{"formula": "LaPdAu", "sg": "Cmcm", "case": "(010) surface", "xc": "r²SCAN", "work function [eV]": 4.4}
{"formula": "LaNiGa(101) surface", "sg": "Pnma", "case": "NSP calculation", "xc": "r²SCAN", "work function [eV]": 2.4}
{"formula": "CaB2C2", "sg": "I4/mcm", "case": "(001) surface", "xc": "r²SCAN", "work function [eV]": 1.3}
{"formula": "Th2Al2C3(100) surface", "sg": "Pnnm", "xc": "r²SCAN", "work function [eV]": 3.4}
{"formula": "Hf3ZrC2", "sg": "R-3m", "case": "(0001) surface", "xc": "r²SCAN", "work function [eV]": 4.6}